At the r2SCAN level, the La-Pd-Au compound LaPd₈Au₄ (I4/mmm, no. 139) shows a field gradient Vzz (Au) of 12.1 ×10²¹ V/m² and a field gradient's asymmetry (Au) of 0.71. At the r2SCAN level, the Pd-Cu-Au compound Pd₅Cu₄Au (P4/mmm, no. 123) shows a field gradient Vzz (Au) of 0.32 ×10²¹ V/m², a field gradient's asymmetry (Au) of 0.00, a quadrupole coupling size (Au) of 4.30 MHz and a highest NQR line (Au) of 2.15 MHz. According to r2SCAN, ordered Hf₀.₅Zr₀.₅Au₃ (Pmm2, no. 25) has a field gradient Vzz (Hf) of 1.00 ×10²¹ V/m², a field gradient's asymmetry (Hf) of 0.85, a quadrupole coupling size (Hf) of 81.4 MHz and a highest NQR line (Hf) of 16.1 MHz. At the r2SCAN level, the Y-Ir-Sn compound YIrSn₃ (I4mm, no. 107) shows a field gradient Vzz (Ir) of -9.19 ×10²¹ V/m², a field gradient's asymmetry (Ir) of 0.00, a quadrupole coupling size (Ir) of 181 MHz and a highest NQR line (Ir) of 90.7 MHz. According to r2SCAN, the Ba-Mg-Au compound Ba₈MgAu₂ (C2/m, no. 12) has a field gradient Vzz (Au) of -18.8 ×10²¹ V/m² and a field gradient's asymmetry (Au) of 0.07. According to r2SCAN, the V-Ni-Ru-Pt compound VNiRuPt (Pmmm, no. 47) has a field gradient Vzz (Pt) of 12.3 ×10²¹ V/m² and a field gradient's asymmetry (Pt) of 0.29. According to r2SCAN, the Sc-Mg-Ir-Ga compound ScMgIr₂Ga₂ (P3̄m1, no. 164) has a field gradient Vzz (Ir) of 18.8 ×10²¹ V/m², a field gradient's asymmetry (Ir) of 0.00, a quadrupole coupling size (Ir) of 371 MHz and a highest NQR line (Ir) of 186 MHz. According to r2SCAN, Li₂HgP₄O₁₂ (P2₁/c, no. 14) has a field gradient Vzz (Hg) of -35.3 ×10²¹ V/m², a field gradient's asymmetry (Hg) of 0.64, a quadrupole coupling size (Hg) of 330 MHz and a highest NQR line (Hg) of 176 MHz.